Simulation summary

Calculations on the reaction Ir(C2H4)2(acac)* → Ir(CH3C(O)CC(CH3)O)(C2H4)2* + H* on Ir(211) precovered with 1.6 acac per nm² (1.82 nm² cell, acac: acetylacetonate) with RPBE//rev-vdW-DF2 (remark: the layer has a lower arrangement that the search missed; the layer rearranges into a higher form than its reference, and a lower one may exist; the search may have missed a lower arrangement of the layer; the reactant is unbound in this method, so this means little) yield a transition-state energy relative to the adsorbed reactant of 1.31 eV.
Calculations on the reaction CH3CHCH* → CH2CHCH* + H* on Rh(100) with RPBE//rev-vdW-DF2 yield a transition-state energy relative to the adsorbed reactant of 0.44 eV.
Calculations on H abstraction from the dmbd ligand, Ru(dmbd)(CO)3* → Ru(CH3C(CH2)C(CH2)CH2)(CO)3* + H*, on CO-covered Ru(10-15) (5.9 nm⁻²) (1.69 nm² cell, dmbd: 2,3-dimethylbutadiene) with RPBE//rev-vdW-DF2 yield a transition-state energy relative to the adsorbed reactant of 0.45 eV.
With rev-vdW-DF2, we obtain for the reaction MoOCl3* → MoOCl2* + Cl* on Mo(110) precovered with 23.2 B per nm² (1.12 nm² cell) (remark: this method missed its lab check on clean surfaces' barriers) a transition-state energy relative to the adsorbed reactant of 0.25 eV, a transition-state energy referenced to the vapor-phase reactant of -3.15 eV and a ΔEa,app (covered − clean), with gas-phase reference states of 2.01 eV.